Computed values

formula, space group, case, theory, result
rhombohedral SnTlF7, R3, -, optB86b-vdW, net magnetization 0.00 Bohr magnetons per atom
hexagonal CuRbF4, P-62m, -, DFT (r2SCAN), mean atomic volume 15.1 Å³/atom
monoclinic P2NBrCl6, C2/c, -, r²SCAN+D4, mean atomic volume 28.4 Å³/atom
Mg2NiSi, P63/mmc, -, DFT (r2SCAN), heat of formation -0.16 eV/atom
rhombohedral rubidium ferrite, R-3m, -, r²SCAN+U, ρ 5.31 g/cm3
trigonal TiFe2O6, P312, -, r²SCAN+U, mean atomic volume 9.9 Å³/atom
rhombohedral SmCsS2, R-3m, -, r²SCAN+rVV10, mean atomic volume 29.9 Å³/atom
ZrBe2P2, P63/mmc, -, DFT (r2SCAN), ρ 4.03 g/cm3; ΔE vs. competing phases 77 meV per atom; cohesive energy 4.73 eV/atom; electronic density of states at the Fermi level N(EF) 0.07 per eV per atom
cubic ordered RbI0.25Br0.75, Im-3m, -, hybrid DFT (HSE06), calculated Eg 5.00 eV
cubic TlPdLi2, F-43m, -, DFT (r2SCAN), net magnetization 0.00 Bohr magnetons per atom
hexagonal Ga2Gd, P6/mmm, -, DFT (r2SCAN), energy release (−ΔE) on reactive uptake of N2 2.93 eV per molecule; N2 uptake by weight in the first reaction step 1.6 %
tetragonal PtNa2H4, I4/mmm, -, DFT-PBE, ρ 4.33 g/cm3; ΔE vs. competing phases -32 meV per atom; cohesive energy 2.77 eV/atom
PrRe2Si2, Imma, -, DFT-PBE, mean atomic volume 18.4 Å³/atom
triclinic MnCs5O4, P-1, -, DFT (r2SCAN), maximum local magnetic moment 3.00 μ_B; μ_0M_s 0.00 T; energy of the lowest non-ferromagnetic order relative to the ferromagnetic state -25 meV per magnetic atom
Hf2O3(SeO3), P21/c, -, hybrid DFT (HSE06), calculated direct gap Eg^dir 5.12 eV; calculated energy gap including spin-orbit interaction 5.03 eV; ρ 8.41 g/cm3; ΔE vs. competing phases 146 meV per atom
orthorhombic MoKF4, Fdd2, -, a study of an altermagnet's splitting in HSE06 (with r²SCAN's k-mesh correction), HSE06 mean altermagnetic band splitting 0.009 eV
tetragonal InMn2AsTe, I4mm, -, hybrid DFT (HSE06), calculated direct gap Eg^dir 1.33 eV
tetragonal AlBe8Fe3, I-42d, -, DFT (r2SCAN), net magnetization 0.47 Bohr magnetons per atom
orthorhombic MoNbBC, Cmcm, -, DFT-PBE, heat of formation -0.58 eV/atom
orthorhombic Fe2MnN3, Cmc21, -, DFT (r2SCAN), net magnetization 0.00 Bohr magnetons per atom
trigonal Al2BiRbO6, P312, -, r²SCAN+rVV10, bulk modulus B0 67 GPa
MgIr3, P63/mmc, -, DFT-PBE, calculated Eg 0.00 eV
tetragonal Yb3O4Cl, P4/mmm, -, DFT (r2SCAN), mean atomic volume 15.9 Å³/atom
monoclinic BaTiAs2O8, C2/m, -, r²SCANh, heat of formation -2.31 eV/atom
triclinic ReMnO4, P-1, -, r²SCAN+U, maximum local magnetic moment 4.09 μ_B; μ_0M_s 0.00 T; energy of the lowest non-ferromagnetic order relative to the ferromagnetic state -3.4 meV per magnetic atom
CsMoF4, P4/mmm, -, r²SCAN+U, maximum local magnetic moment 1.70 μ_B; μ_0M_s 0.00 T; energy of the lowest non-ferromagnetic order relative to the ferromagnetic state -55 meV per magnetic atom
elpasolite GaNaRb2F6, -, -, DFT (r2SCAN), heat of formation -3.09 eV/atom
YCd2, P6/mmm, -, DFT (r2SCAN), rigidity modulus 37 GPa; E 93 GPa
orthorhombic SnMgLi2S4, Pmn21, -, hybrid DFT (HSE06), calculated Eg 3.49 eV
triclinic KMg(CO3)(HCO3), P1, -, PBE0, mean atomic volume 13.2 Å³/atom
tetragonal CrMo2B2H, P4/mbm, -, DFT (r2SCAN), mean atomic volume 9.2 Å³/atom
tetragonal Ni5Co2Si, I4/mmm, "double counting: fixed, kelvin: 600", PBEsol+DMFT at 600 K with a fixed double counting, magnetic-ion contribution to the states at the poorer edge of the DMFT gap (0 if there is no gap or a wide band sets it) 0.0 %; mean persistent Co moment (DMFT) 1.1 μ_B